Computed values

We ran DFT (r2SCAN) on zirconium in place of an tungsten atom in amorphous W64B20N16 (arithmetic mean over sites) (remark: not checked against measurements; a learned potential made the glass; other atoms move most in some hops; some hops end in hardly any well; some hops differ from the host atom's; sites were chosen for an easy hop of the host's atom) and found that its vacancy-mechanism activation energy referenced to W self-diffusion, ΔEm − Eb with Eb positive for attraction is -1.15 eV.